Simulation summary

Crystal	Case	Method	Remark	Shortest O(adsorbate)-Au(surface) bond length [angstrom]
adsorbed OH on bare Au(111)	molecularly adsorbed at 0.86 per nm²	vdW-DF2	the real surface's reconstruction is left out	2.37